{"formula": "chalcopyrite-type LiPN2", "case": "at 10 GPa", "xc": "PBEsol+D3", "orientationally averaged effective hole mass (harmonic average) [mₑ]": 1.211}
{"formula": "cubic ScF3", "xc": "PBE", "remark": "doubtful", "orientationally averaged effective hole mass (harmonic average) [mₑ]": 3.839}
{"formula": "wurtzite BeTe", "sg": "P6_3mc", "xc": "GLLB-SC", "orientationally averaged effective hole mass (harmonic average) [mₑ]": 0.374}
{"formula": "Mg2SiO4", "sg": "Fd-3m", "case": "at 2.5 GPa", "xc": "BLYP", "remark": "doubtful", "orientationally averaged effective hole mass (harmonic average) [mₑ]": 3.236}
{"formula": "c-BAs", "case": "at 7.5 GPa", "xc": "revPBE", "orientationally averaged effective hole mass (harmonic average) [mₑ]": 0.238}
{"formula": "fluorite-type HgF2", "xc": "PBEsol", "remark": "doubtful", "orientationally averaged effective hole mass (harmonic average) [mₑ]": 2.415}
{"formula": "ordered Ge0.5Si0.5C", "sg": "P-4m2", "case": "-0.5% uniaxial strain along [001]", "xc": "PBEsol", "orientationally averaged effective hole mass (harmonic average) [mₑ]": 0.416, "modulus of rigidity (Hill average) [GPa]": 167.6, "isotropic Young's modulus in the Voigt–Reuss–Hill (VRH) scheme [GPa]": 395.6, "c11 [GPa]": 461.8, "c12 [GPa]": 28.75}
{"formula": "K3AuO", "sg": "Pm-3m", "xc": "PBEsol+D3", "remark": "doubtful", "orientationally averaged effective hole mass (harmonic average) [mₑ]": 1.892}
{"formula": "zinc-blende Si0.5Ge0.5", "sg": "F-43m", "xc": "LDA", "orientationally averaged effective hole mass (harmonic average) [mₑ]": 0.165}
{"formula": "In2GaN3", "sg": "P-3m1", "xc": "LDA", "remark": "doubtful: the gap is so narrow that the bands may be inverted", "orientationally averaged effective hole mass (harmonic average) [mₑ]": 0.602}
{"formula": "rock-salt SrTe", "case": "+0.8% biaxial strain in the (001) plane", "xc": "WC", "orientationally averaged effective hole mass (harmonic average) [mₑ]": 0.332, "energy difference ΔE with respect to the unstrained lattice [meV per atom]": 1.098, "mean in-plane stress (negative in compression) [GPa]": 0.740}
{"formula": "ordered Cs0.75K0.25I", "sg": "Pm-3m", "xc": "PBEsol+D3", "orientationally averaged effective hole mass (harmonic average) [mₑ]": 1.024}
{"formula": "B2AsSb", "sg": "R3m", "case": "at 8 GPa", "xc": "WC", "orientationally averaged effective hole mass (harmonic average) [mₑ]": 0.229}
{"formula": "monoclinic InTaO4", "case": "on the lattice of YTaO4", "xc": "LDA", "remark": "doubtful", "orientationally averaged effective hole mass (harmonic average) [mₑ]": 3.217}
{"formula": "hexagonal La2O2S", "sg": "P-3m1", "xc": "r2SCAN", "orientationally averaged effective hole mass (harmonic average) [mₑ]": 1.584}
{"formula": "GeC", "sg": "R-3m", "xc": "PBE+D3", "orientationally averaged effective hole mass (harmonic average) [mₑ]": 0.313}
{"formula": "wurtzite ZnO", "sg": "P63mc", "case": "-0.75% biaxial strain in the (0001) plane", "xc": "LDA", "orientationally averaged effective hole mass (harmonic average) [mₑ]": 0.456, "energy difference ΔE with respect to the unstrained lattice [meV per atom]": 1.015, "mean in-plane stress (negative in compression) [GPa]": -1.808, "experiment": "unstrained ZnO (P63mc): hole mass 0.59 m_e (overall value)"}
{"formula": "cubic CsCdCl3", "xc": "PBEsol", "remark": "doubtful", "orientationally averaged effective hole mass (harmonic average) [mₑ]": 0.572}
{"formula": "YScInN3", "sg": "I4mm", "xc": "PW91", "orientationally averaged effective hole mass (harmonic average) [mₑ]": 0.364}
{"formula": "ScInN2", "sg": "R3m", "xc": "PBEsol", "remark": "doubtful", "orientationally averaged effective hole mass (harmonic average) [mₑ]": 0.939}
{"formula": "vacancy-ordered double perovskite Cs2SnCl6", "sg": "Fm-3m", "case": "at 4.5 GPa", "xc": "GLLB-SC", "remark": "doubtful", "orientationally averaged effective hole mass (harmonic average) [mₑ]": 1.262}
{"formula": "hexagonal Li3P", "sg": "P63/mmc", "case": "+1% biaxial strain in the (11-20) plane", "xc": "PBE", "orientationally averaged effective hole mass (harmonic average) [mₑ]": 0.610, "energy difference ΔE with respect to the unstrained lattice [meV per atom]": 0.889, "mean in-plane stress (negative in compression) [GPa]": 0.955}
{"formula": "CsCl-type CsBr", "xc": "r2SCAN+D3(BJ)", "remark": "doubtful", "orientationally averaged effective hole mass (harmonic average) [mₑ]": 1.176}
{"formula": "BeZnS2", "sg": "P3m1", "case": "+2% uniaxial strain along [0001]", "xc": "LDA", "orientationally averaged effective hole mass (harmonic average) [mₑ]": 0.522, "energy difference ΔE with respect to the unstrained lattice [meV per atom]": 3.516, "uniaxial stress σ (positive in tension) [GPa]": 3.587}
{"formula": "AlB2N3", "sg": "I-4m2", "case": "+1% biaxial strain in the (100) plane, other dimensions held", "xc": "GLLB-SC", "orientationally averaged effective hole mass (harmonic average) [mₑ]": 0.824}
{"formula": "ordered Sc0.5Al0.5N", "sg": "P-4m2", "case": "-0.75% biaxial strain in the (100) plane", "xc": "LDA", "orientationally averaged effective hole mass (harmonic average) [mₑ]": 1.857}
{"formula": "zinc-blende GaAs", "sg": "F-43m", "case": "at 2 GPa", "xc": "r2SCAN+rVV10", "orientationally averaged effective hole mass (harmonic average) [mₑ]": 0.134, "experiment": "GaAs (F-43m) at ambient pressure: hole mass 0.5 m_e (averaged)"}
{"formula": "fluorite CdF2", "case": "+2.4% biaxial strain in the (001) plane, other dimensions held", "xc": "PBEsol", "remark": "doubtful", "orientationally averaged effective hole mass (harmonic average) [mₑ]": 2.700}
{"formula": "ordered Ga0.25Al0.75N", "sg": "P-4m2", "xc": "PBEsol", "remark": "doubtful", "orientationally averaged effective hole mass (harmonic average) [mₑ]": 0.611}
{"formula": "CaAlSiH", "sg": "P3m1", "case": "-2% biaxial strain in the (0001) plane", "xc": "LDA", "remark": "doubtful: the gap is so narrow that the bands may be inverted", "orientationally averaged effective hole mass (harmonic average) [mₑ]": 0.269}
{"formula": "B1 CaS", "case": "+1.5% biaxial strain in the (001) plane, other dimensions held", "xc": "LDA", "orientationally averaged effective hole mass (harmonic average) [mₑ]": 0.461, "energy difference ΔE with respect to the unstrained lattice [meV per atom]": 5.159, "mean in-plane stress (negative in compression) [GPa]": 2.445}
{"formula": "Zn2STe", "sg": "R3m", "xc": "PBEsol", "remark": "doubtful: the gap is so narrow that the bands may be inverted", "orientationally averaged effective hole mass (harmonic average) [mₑ]": 0.184}